Calculated properties

GGA-PBEsol gives ZnCdSeTe in Pmm2 (1/1 superlattice) a ρ_calc of 5.738 g/cm^3, an average nearest-neighbor distance of 2.559 angstrom, a unit-cell edge length a of 4.250 angstrom, a unit-cell edge length b of 4.300 angstrom, a cell length c of 6.087 angstrom and an average distance from Cd to its 4 nearest neighbors of 2.703 angstrom.
r2SCAN+D3(BJ) gives a sheet of InS a theoretical smallest direct gap of 2.349 eV.